Sc$_2$In$_2$GaN$_5$ (space group R3m)
functional: r²SCAN
atomic volume: 12 Å3/atom

Y$_3$Zn$_2$In$_3$ (space group P$\bar{6}$2m)
functional: r²SCAN
near-Fermi-level density of states (DOS, window half-width ≈ 0.2 eV): 0.525 states/eV per atom